First-principles data

DFT (PBEsol) gives MnAg3Zn4 (space group P4/mmm) a unit-cell parameter a of 2.809 Å, a c-axis length of 14.79 Å, a ρ of 9.107 g/cc and a mean distance to the closest neighbouring atom of 2.690 Å.